DFT results

Within HSE06+D3(BJ), AgGeSeS2 (space group C2/m) ((001) in-plane biaxial strain of -1.5%) is found to have a DOS near EF (about ±0.2 eV) of 0.414 states/eV per atom, a strain energy of 2.022 meV per atom and a mean biaxial stress (tension positive) of -0.957 GPa.

Al3AuAg2Zr3 (space group P-62m) (same cell size and shape as Zr3Rh2AuAl3) was studied in r2SCAN meta-GGA, where its DOS near EF (about ±0.2 eV) equals 0.490 states/eV per atom.